Simulation summary

Crystal & Symmetry & System & Theory & Work function [eV] \\
\hline
In3 Mg1 Y4 & - & (100)-oriented film, ~10 Å thick ({110} of the parent cubic lattice), outermost In replaced by Pb & r²SCAN & 3.73 \\
ordered Ge0.5Si2.5C(11-20) surface & No. 156 & slab thickness = 6.7 Å & PBEsol & 4.67 \\
Sc5Bi4Se & - & (001) film, about 15 Å thick (on the ordered crystal's own axes), with Sb for the outermost Bi & PBEsol & 3.95 \\
B1 Mn2 Rh6(111) surface & No. 225 & slab thickness = 4.5 Å & r²SCAN & 4.95 \\